First-principles data

Within r2SCAN+rVV10, an O atom (bonded to C and Si; one of 3 alike) of intact adsorbed (3-aminopropyl)triethoxysilane on Ru(0001), with a full layer of H in fcc hollows (coverage 0.63 per nm²) (remark: at best metastable, as a reacted form is lower) is found to have an O–C bond length of 1.43 Å, an O–Si bond length of 1.63 Å and a vertical distance above the highest heavy atom of the adsorbate-free surface of 6.4 Å.
An O atom (in CO; bonded to C) of the adsorbed product of the step CCTBA → CO* + C11H10Co2O5* (CCTBA dissociates at its Co-C bond) on bare TiN(100) surface (θ = 0.86 nm⁻²) was studied in r2SCAN+rVV10 (remark: the product may have lower forms), where its O–C bond length equals 1.13 Å and its vertical distance above the highest heavy atom of the adsorbate-free surface equals 3.2 Å.
Within r2SCAN+rVV10, an O atom (in a molecule with no bond to the surface; bonded to C; one of 6 alike) of intact adsorbed dicobalt hexacarbonyl tert-butylacetylene on (0001)-oriented α-Al2O3 with its surface hydroxylated to 15.3 bridging OH per nm² (θ = 0.73 nm⁻²) is found to have an O–C bond length of 1.14 Å and a vertical distance above the highest heavy atom of the adsorbate-free surface of 2.9 Å.
An O atom (in C3H7O; bonded to C, and to Zn of the surface; accepting 2 H bonds from O) of reacted iPrOH (split into C3H7O (on Zn) and H (on O)) on hydroxyl-terminated wurtzite ZnO(0001) with bridging OH at a surface density of 5.6 nm⁻² (θ = 0.92 nm⁻²) was studied in r2SCAN+rVV10 (remark: the slab has an unscreened polarization field; other products may be lower), where its O–C bond length equals 1.41 Å, its O–Zn(surf) bond length equals 1.96 Å, its d_min(H···A) for H-bonds accepted from O equals 1.53 Å and its vertical distance above the highest heavy atom of the adsorbate-free surface equals 0.7 Å.